| formula | space group | method | remark | result |
|---|---|---|---|---|
| AuCrF3 | P-1 | r2SCAN+U | - | enthalpy of formation -2.37 eV atom⁻¹ |
| Ni₃Pd₅Ag | Cmmm | r²SCAN | the magnetic order is undecided | total magnetic moment per atom 0.42 Bohr magnetons per atom |
| LiBiSe₂ | Fd3̄m | r2SCAN+rVV10 | - | D_calc 6.50 g/cm³; E_hull (compound itself excluded from the hull) -20 meV atom⁻¹; cohesive energy Ec 3.22 eV atom⁻¹ |
| VOF | P2/m | r2SCAN+U | - | V/N 10.8 A^3/atom |